Within DFT-r2SCAN, orthorhombic Al₃Ga₃Ti₂ (Pmmm) is found to have a formation energy from the elements of -0.38 eV atom⁻¹. Within DFT-r2SCAN, BaMg2Ag3 (Cmcm) is found to have a formation energy from the elements of -0.21 eV atom⁻¹. tetragonal Pt₅ZrMg₄ (P4/mmm) was studied in DFT-r2SCAN, where its incompressibility equals 136 GPa. Within DFT-r2SCAN, monoclinic Ga₃Zn₃La (P2₁/m) is found to have a La 5d orbital occupancy per atom of 2.4, an occupied La 5d band center relative to the Fermi level of -2.53 eV, a La 4f orbital occupancy per atom of 0.2, an occupied La 4f band center relative to the Fermi level of -1.47 eV, a Zn 3d orbital occupancy per atom of 9.9 and an occupied Zn 3d band center relative to the Fermi level of -7.87 eV. Within r2SCAN shifted to the HSE06 gap, tetragonal TiZr₃Ba₄O₁₂ (I4mm) is found to have a direct absorption onset at α = 1 μm⁻¹ of 4.43 eV, a computed absorption threshold measured from the band-gap energy of 0.28 eV, a direct absorption onset at α = 10 μm⁻¹ of 4.88 eV, a direct absorption coefficient at 589 nm of 0.00 per μm and a theoretical maximum power conversion efficiency of a 0.5 μm thick solar cell from direct absorption of 0.0 %. Within r2SCAN+rVV10, Sn5Te4S (I4/mmm) is found to have an occupied Te 5p band center relative to the Fermi level of -3.30 eV, a S 3p orbital occupancy per atom of 4.6 and an occupied S 3p band center relative to the Fermi level of -3.56 eV. alluaudite-like NaCo₃H₂As₃O₁₂ was studied in r2SCAN+U, where its elastic stiffness constant C11 equals 168 GPa, its elastic stiffness constant C12 equals 64.8 GPa, its elastic stiffness constant C13 equals 74.4 GPa, its elastic stiffness constant C22 equals 170 GPa, its elastic stiffness constant C23 equals 81.3 GPa and its elastic stiffness constant C33 equals 180 GPa. Within DFT-r2SCAN, monoclinic TiZnSiO₅ (Cc) is found to have a formation energy from the elements of -2.75 eV atom⁻¹. monoclinic CoCu₃Cs₂F₁₂ (C2/m) was studied in r2SCAN+U, where its formation energy from the elements equals -2.24 eV atom⁻¹. Li2Ga (Cmcm) was studied in DFT-r2SCAN, where its average imaginary part of the interband relative permittivity (800–2500 nm) equals 9.3. triclinic InPuO₆H₂ (P-1) was studied in DFT-r2SCAN, where its electron effective mass equals 8.80 m₀. Recoil-free γ-ray resonance absorption by iridium-193 in CaBe2Ge2-type Ir₂LaSi₂ was studied in DFT-r2SCAN, where its average Mössbauer isomer shift (IS) referenced to iridium metal equals 0.60 mm/s. tetragonal Ga₃Zn₅Ba₂ (P-4m2) was studied in DFT-r2SCAN, where its optical reflectivity R at 450 nm equals 57 %, its optical reflectivity R at 550 nm equals 57 %, its optical reflectivity R at 633 nm equals 59 % and its optical reflectivity R at 650 nm equals 60 %. CaMgIrSn (Cmc21) was studied in DFT-r2SCAN, where its elastic stiffness constant C11 equals 125 GPa, its elastic stiffness constant C12 equals 40.4 GPa, its elastic stiffness constant C13 equals 67.4 GPa, its elastic stiffness constant C22 equals 96.2 GPa, its elastic stiffness constant C23 equals 43.4 GPa and its elastic stiffness constant C33 equals 107 GPa. Within DFT-r2SCAN, tetragonal Sn₃PdMg₄ (P4/mmm) is found to have a (ρλ)_max (worst transport axis) of 19.4 ×10⁻¹⁶ Ω m². hexagonal Bi₄AlK₃Cs₆ (P6₃/mmc) was studied in r2SCAN+rVV10, where its shortest Al–Bi bond length equals 2.73 angstrom, its shortest K–Bi bond length equals 3.63 angstrom and its shortest Cs–K bond length equals 3.81 angstrom. Within r2SCAN+rVV10, InHf4Te8 (R-3m) is found to have a hyperbolic window width of 0.20 eV and an average imaginary part of the interband relative permittivity (800–2500 nm) of 7.1. Within r2SCAN+rVV10, Na3CaEu2BiSb2 (Amm2) is found to have an occupied Bi 6p band center relative to the valence band maximum of -2.11 eV, a Sb 5s orbital occupancy per atom of 1.6, an occupied Sb 5s band center relative to the valence band maximum of -9.07 eV, a Sb 5p orbital occupancy per atom of 4.4 and an occupied Sb 5p band center relative to the valence band maximum of -2.18 eV. rhombohedral Al₄AuYGe₂ (R-3m) was studied in DFT-r2SCAN, where its unscreened Drude plasma energy equals 3.89 eV, its minimum unscreened ħω_p over polarizations equals 2.05 eV, its energy of the lowest-lying plasmon equals 15.43 eV, its solar-weighted absorptance of an optically thick sample equals 51 %, its luminous transmittance T_lum for a 10 nm thin film equals 20 % and its hyperbolic window width equals 0.22 eV. monoclinic MgCu₂Te₃ (P2₁/m) was studied in r2SCAN+rVV10, where its Im ε_inter at ħω = 3 eV equals 4.5 and its Im ε_inter at ħω = 5 eV equals 8.2. Within DFT-r2SCAN, tetragonal platinum(II) sulfate (P4₂/m) is found to have an elastic stiffness constant C11 of 56.6 GPa, an elastic stiffness constant C12 of 1.2 GPa, an elastic stiffness constant C13 of 34.7 GPa, an elastic stiffness constant C33 of 159 GPa, an elastic stiffness constant C44 of 15.2 GPa and an elastic stiffness constant C66 of 9.6 GPa. Ca3Cu2Sn2P4 (P-3m1) was studied in r2SCAN+rVV10, where its density of states at the Fermi energy equals 0.044 per eV per atom. hexagonal AlPd₂Y (P6₃/mmc) was studied in DFT-r2SCAN, where its hyperbolic window width equals 0.00 eV and its average imaginary part of the interband relative permittivity (800–2500 nm) equals 29. tetragonal Sn₄AgMg₅ (P4/mmm) was studied in DFT-r2SCAN, where its computed bandgap equals 0.00 eV. triclinic CuAgNa₂F₈ (P-1) was studied in DFT-r2SCAN, where its energy above the convex hull equals 37 meV atom⁻¹, its cohesive energy per atom equals 3.31 eV atom⁻¹ and its density ρ equals 3.73 g/cc. Y2IrPt3Al4 (P-4m2) was studied in DFT-r2SCAN, where its unscreened Drude plasma energy equals 4.33 eV, its minimum unscreened ħω_p over polarizations equals 3.58 eV, its energy of the lowest-lying plasmon equals 17.33 eV, its plasmonic quality factor −ε1/ε2 at 633 nm equals 0.23, its solar-weighted absorptance of an optically thick sample equals 39 % and its luminous transmittance T_lum for a 10 nm thin film equals 31 %. monoclinic C₁₃H₁₁F₆N₄P (P2₁/m) was studied in r2SCAN+rVV10, where its mean Bader atomic volume of carbon equals 9.9 Å3, its mean Bader atomic volume of hydrogen equals 5.6 Å3, its mean Bader atomic volume of phosphorus equals 2.1 Å3, its mean Bader atomic volume of nitrogen equals 13.6 Å3 and its mean Bader atomic volume of fluorine equals 14.4 Å3. Within DFT-r2SCAN, La2ZnPtO6 (P21/c) is found to have a shortest Pt–O bond length of 2.03 angstrom, a shortest Zn–O bond length of 2.07 angstrom and a shortest La–O bond length of 2.40 angstrom. Within DFT-r2SCAN, monoclinic ZrY₅N₆ (C2/m) is found to have an Im ε_inter at ħω = 3 eV of 4.9 and an Im ε_inter at ħω = 5 eV of 3.5. Within DFT-HSE06, triclinic C₂₀H₂₀N₄O₁₈Tb₂ (P-1) (remark: 4f levels left out) is found to have a computed smallest direct band-gap energy Eg,dir of 4.10 eV. Mn4Se2S3 (C2/m) was studied in DFT-r2SCAN, where its elastic stiffness constant C46 equals -0.2 GPa. Rb3SrCu2Cl9 (P-3m1) was studied in r2SCAN+rVV10, where its density-of-states mass of conduction electrons equals 3.8 m₀, its electron effective density of states (Nc) at room temperature equals 1.9e+20 cm⁻³, its energy separation to the next conduction band of the same spin equals 0.00 eV, its hole mass equals 2.6 m₀, its m*_DOS,h equals 4.2 m₀ and its effective density of states in the valence band at room temperature equals 2.1e+20 cm⁻³.